Computed values

| crystal | symmetry | theory | density of states at the Fermi level [per eV per atom] |
|---|---|---|---|
| cubic Ga1 In1 Mg1 Sn1 | F4̄3m, #216 | r2SCAN | 0.28 |
| tetragonal Ga1 Mg1 Sn2 | P4/mmm, #123 | r2SCAN | 0.39 |
| hexagonal Al1 Sn2 Zr6 | P6̄2m, #189 | r2SCAN | 0.71 |
| orthorhombic Ge1 Pd2 Sn1 | Pmc2₁, #26 | r2SCAN | 0.27 |
| tetragonal Al4 La2 Pt3 Si1 | P4̄m2, #115 | r2SCAN | 0.54 |
| hexagonal Ag3 Ga1 Mg3 Zn2 | P6̄2m, #189 | r2SCAN | 0.27 |
| monoclinic Ge1 La4 P1 Se2 | P2/m, #10 | r²SCAN+rVV10 | 0.27 |
| YNi2Sn3 | I4/mmm | r2SCAN | 0.47 |
| tetragonal B2 Mo2 V1 | P4/mbm, #127 | r2SCAN | 0.49 |
| hexagonal Hf3 Mn1 Te2 Zr3 | P6̄2m, #189 | r2SCAN | 0.52 |
| tetragonal Ba2 Pd1 Sr2 | P4/mmm, #123 | r2SCAN | 0.78 |
| C15 YAl₂ | - | r2SCAN | 0.60 |
| cubic Cr2 Ti1 | Fd3̄m, #227 | r2SCAN | 0.46 |
| K3Mg20In14 | Pm-3m | r2SCAN | 0.21 |
| Li3MnCr2Se6 | C2/m | r2SCAN | 0.34 |
| monoclinic In1 La4 Se1 Te2 | P2/m, #10 | r²SCAN+rVV10 | 0.55 |
| monoclinic F12 Tl2 V3 Zn1 | C2/m, #12 | r²SCAN+U | 0.14 |
| tetragonal Al1 B2 Fe5 Nb2 | P4/mbm, #127 | r2SCAN | 0.29 |
| rhombohedral La1 O3 Pd1 | R3̄c, #167 | r2SCAN | 0.30 |
| tetragonal La1 Ni1 Rh1 Si2 | P4/nmm, #129 | r2SCAN | 0.35 |
| triclinic Al3 Au6 Ca1 | P1, #1 | r2SCAN | 0.34 |
| tetragonal Ga1 Mg5 Sn1 | P4/mmm, #123 | r2SCAN | 0.26 |
| Sc2Pt2Al3Ge | Cm | r2SCAN | 0.24 |
| tetragonal Ge1 Sb4 Sn5 | I4/mmm, #139 | r²SCAN+rVV10 | 0.44 |